Calculated properties

| Compound | System | Functional | Remark | net growth per cycle of copper at a deposition temperature of 100 °C [atoms/nm²] |
|---|---|---|---|---|
| thermal ALD cycle [CuI]3/purge/HI/purge/H₂/purge for Cu growth on Cu(111) | doses: 10 Pa for 2 s then 100 Pa for 10 s then 100 Pa for 10 s, with 5 s purges | a mean-field microkinetic model on rev-vdW-DF2 (worse than guessing on published processes) | this model missed its lab check; growth may be false or begin too cold, as the functionals may put it too far downhill; no growth of Cu; growth may be false, as a reactant would probably just condense | 0.00 |